DFT results

At the HISS level, a C substitutional on O next to the H interstitial in baddeleyite-type hafnia (O site surrounded by 4 Hf atoms averaging 2.20 Å away, m_tot(q = -2) = 1 μB, m_tot(q = -3) = 0 μB) (remark: one charge is never the lowest (negative U); the pair isn't bound at some charges; the host also self-traps holes; from an extrapolated curve; such barriers missed their lab check, and real ones can be far lower) shows a classical activation energy for hole capture at charge -3, from the CC diagram of 2.19 eV. According to harmonic transition-state theory on r²SCAN+rVV10//rev-vdW-DF2, the reaction CH3NH2* → CH3* + NH2* on Mo(111) (remark: the same calculation in rev-vdW-DF2 missed its lab check on barriers) has a log10 of the rate constant of the forward reaction in s⁻¹ at 200 °C of -2.6, a log10 of the rate constant of the forward reaction in s⁻¹ at 300 °C of 0.1, a log10 of the rate constant of the forward reaction in s⁻¹ at 400 °C of 2.0, a log10 k_b (s⁻¹ per site, unit coverages) at 300 °C of -11.0 and a log10 of the reactive sticking probability at 300 °C of -4.4. According to PBEsol ΔSCF on r²SCAN+rVV10 geometries, an O atom (in C4H10O3P; bonded to P; accepting an H bond from O) of reacted BuPO3H2 (split into C4H10O3P (on Zr) and H (on O)) on hydroxylated monoclinic ZrO2(-111), with 4.5 bridging OH per nm² (coverage 0.75 per nm²) (remark: its lab check passed, but had no case like this; other products may be lower) has an O 1s BE (vs. E_vac of the adsorbate-free surface, one-point calibration to experiment) of 535.73 eV and an O 1s binding energy shift relative to the substrate peak of 0.90 eV. At the r²SCAN+rVV10 level, an orthorhombic (Pca2_1) Hf₀.₅Zr₀.₅O₂(111) ferroelectric capacitor with Ru(0001) electrodes at zero bias (6 cation planes thick, ordered alloy, hcp Ru strained to fit the film, abrupt single-domain model, polarization counted from cubic fluorite, with Nb in place of all the outermost cations and 1/2 O added for each outermost cation at its top interface, polarized toward the top interface, at the interface that the polarization points away from) (remark: not checked against measurements; the film became distorted at an interface) shows an interfacial separation (outermost film cations to first electrode plane) of 2.89 angstrom, a buckling of the first electrode layer of 0.15 angstrom, a total Bader charge in the interface-side half of the electrode slab of 1.37 e/nm², an average net Bader charge of the outermost O in the film of -1.24 e and a largest outward offset of the film's O from its terminal cation layer of 0.98 angstrom. At the r²SCAN level, an O atom (neighbours Ga at 1.86 Å (which has 3 O), Ga at 1.97 Å (5 O), In at 2.13 Å (5 O); 2.78 Å from the defect) at an O vacancy (charge +1; the missing O was bonded to 2 Ga and 1 Zn; nearest metals Zn at 1.8 Å, Ga at 1.8 Å, Ga at 2.9 Å, Ga at 3.2 Å and Ga at 3.2 Å) in amorphous indium gallium zinc oxide with an atomic ratio of In:Ga:Zn = 1:2:1 (remark: a learned potential made the glass; this form is never the stable one in HSE06) shows a s-like net spin within the atom's PAW radius of 0.004 electrons and a p-electron spin moment of the atom within its PAW sphere of 0.040 electrons. According to r²SCAN+rVV10, a C atom (in CH2O2; bonded to H and 2 O, and to C of the surface) of reacted HCOOH (turned into C2H5O2 (with CH3 from the slab, on Si)) on α-cristobalite SiO2(101) with 2.4 OSiMe3 and 2.4 OH per nm² (coverage 0.61 per nm²) (remark: one of several forms of this termination; other products may be lower) has a bond distance R(C–H) of 1.10 angstrom, a length of the shortest carbon–oxygen bond of 1.40 angstrom, a maximum C–O bond length of 1.44 angstrom, a C–C_surf bond length of 1.51 angstrom and a height h above the top non-H atom of the adsorbate-free slab of -0.7 angstrom. According to harmonic transition-state theory on RPBE//rev-vdW-DF2, SiCl₂I_ads → SiCl₂_ads + I_ads on silicon-terminated CoSi₂(111) has a log10 of the rate constant of the forward reaction in s⁻¹ at 200 °C of 11.8, a log10 of the rate constant of the forward reaction in s⁻¹ at 300 °C of 11.9, a log10 of the rate constant of the forward reaction in s⁻¹ at 400 °C of 11.9 and a log10 k_b (s⁻¹ per site, unit coverages) at 300 °C of 7.9. According to RPBE//rev-vdW-DF2, the reaction CO* → C* + O* on Ru(10-15) precovered with 14.8 O per nm² (1.35 nm² cell) (remark: the surface itself rearranges; the layer rearranges into a higher form than its reference, and a lower one may exist; the barrier may be too high, as the path starts above the reactants' lowest state; the search may have missed a lower arrangement of the layer) has a transition-state energy relative to the separately adsorbed products of 0.47 eV. At the HSE level, a-HfO₂/a-InGa₃Zn₂O₈ interface with a nearby oxygen vacancy (1.4 Å into the amorphous InGa3Zn2O8 from interface 1, total charge +2, reaction: H in the O vacancy + H on a nearby anion → the vacancy + H2) (remark: one path at one site in one model; not checked against measurements) shows a ΔE‡ (forward) of 0.77 eV, an activation energy for the reverse reaction, E_a,r of 0.67 eV and an energy of reaction (final minus initial state) of 0.10 eV. At the r²SCAN+rVV10//rev-vdW-DF2 level, BH₂N(C(CH₃)(NCH(CH₃)₂))(CH(CH₃)₂) on Cu(111) (remark: the same calculation in rev-vdW-DF2 missed its lab check on binding energies) shows a Gibbs free energy change on adsorption (harmonic) at 200 °C and 10 Pa of -0.07 eV, a Gibbs free energy change on adsorption (harmonic) at 300 °C and 10 Pa of 0.25 eV and a Gibbs free energy change on adsorption (harmonic) at 400 °C and 10 Pa of 0.57 eV. At the scalar-relativistic CCSD(T) level, a pair of neutral O and Ag atoms in vacuum (lowest-lying state found, measured from the free-atom dissociation limit) (remark: not checked against measurements) shows an interaction potential at an internuclear distance of 1.1 Å of 30.39 eV, an interaction potential at an internuclear distance of 1.2 Å of 17.80 eV, an interaction potential at an internuclear distance of 1.3 Å of 9.881 eV, an interaction potential at an internuclear distance of 1.4 Å of 4.991 eV, an interaction potential at an internuclear distance of 1.5 Å of 1.965 eV and an interaction potential at an internuclear distance of 1.6 Å of 0.126 eV. At the r²SCAN+rVV10 level, the reaction P-O + HCl → P-Cl + H-O of one molecule with one P-O bond in PSG with a cation fraction P/(P + Si) of 1/9 (model Si₃₂P₄O₇₄) (avg. over 3 typical bond sites) (remark: barely checked against measurements; the glass is a bond-switching model; probably about 0.2 eV too low, to judge by coupled cluster on molecules; at some sites a higher saddle may lie on the way) shows an E_TS (vs. free gas + empty glass) of 2.18 eV and an activation energy relative to the molecule's lowest-energy state next to the bond of 2.64 eV.